First-principles data

| Formula | Symmetry | System | Functional | Remark | Result |
|---|---|---|---|---|---|
| gold(I) iodide (AuI) | - | free-standing 2D crystal | PBE | - | hole mass (harmonic mean over directions) 0.443 m_e; mean in-plane Young's modulus of the sheet 5.57 N/m |
| Li₄SrSe₂I₂ | No. 123 | - | PBEsol | - | hole mass (harmonic mean over directions) 0.664 m_e; shear modulus (Hill average) 10.58 GPa; Young's modulus (Hill average) 27.75 GPa; elastic constant C11 42.86 GPa; elastic constant C12 19.97 GPa |
| ordered Sn₀.₂₅Ge₀.₅Si₀.₂₅O₂ | No. 12 | -0.5% equibiaxial strain in (001) | MS2 | - | hole mass (harmonic mean over directions) 1.400 m_e |
| Cd4ZnTe5 | Imm2 | - | optB88-vdW | - | hole mass (harmonic mean over directions) 0.132 m_e |
| MgZn₂O₃ (magnesium zinc oxide) | No. 36 | sheared by +3% between the [010] and [100] axes | LDA+U | - | hole mass (harmonic mean over directions) 0.910 m_e |
| lanthanum yttrium oxide (LaYO₃) | No. 12 | -3% equibiaxial strain in (001) | r2SCAN | - | hole mass (harmonic mean over directions) 1.887 m_e; energy relative to the unstrained cell 24.69 meV/atom; mean in-plane stress, positive in tension -8.823 GPa |
| Ba₂SnTiO₆ (barium tin titanium oxide) | No. 123 | - | PBE | doubtful | hole mass (harmonic mean over directions) 1.287 m_e |
| hafnium oxide (HfO₂) | No. 12 | - | r2SCAN | doubtful | hole mass (harmonic mean over directions) 4.755 m_e |
| ScGaO₃ (scandium gallium oxide) | No. 161 | [0001] axis strained uniaxially by -1% | PBEsol | doubtful | hole mass (harmonic mean over directions) 1.964 m_e |
| Hf₂SiN₄ | No. 74 | - | PBEsol | - | hole mass (harmonic mean over directions) 0.576 m_e |
| ordered Ga₀.₆₂₅Al₀.₃₇₅Se | No. 156 | -1% equibiaxial strain in (0001) | r²SCAN+rVV10 | - | hole mass (harmonic mean over directions) 0.430 m_e |
| ordered AlP₀.₇₅Sb₀.₂₅ | No. 8 | sheared by +1.2% between the [010] and [001] axes | PBEsol | doubtful | hole mass (harmonic mean over directions) 0.282 m_e |
| natrite (sodium carbonate) | - | - | PW91 | doubtful | hole mass (harmonic mean over directions) 3.048 m_e |
| ordered Mg₀.₅Zn₀.₅S₀.₅Se₀.₅ | No. 25 | [001] axis strained uniaxially by +2% | PBEsol+SOC | - | hole mass (harmonic mean over directions) 0.407 m_e |
| Ge₆SeTe₅ | No. 8 | +2% equibiaxial strain in (001) | PBEsol | doubtful: the gap is so narrow that the bands may be inverted | hole mass (harmonic mean over directions) 0.163 m_e |
| C₂SiN₄ | No. 122 | - | PBEsol | doubtful | hole mass (harmonic mean over directions) 1.196 m_e |